DFT results

rev-vdW-DF2 predicts that Ir(EtCp)(cod) adsorbed on Ir(211) precovered with 5.5 H per nm² (1.82 nm² cell, cod: 1,5-cyclooctadiene) (remark: an adsorbate's ring lies on the surface, and has nearly left its metal) has a shortest bond from adsorbate Ir to surface Ir of 2.70 Å, a shortest bond from adsorbate C to surface Ir of 2.07 Å, a longest C-C bond length within the adsorbate of 1.54 Å and a longest Ir-C bond length within the adsorbate of 2.22 Å.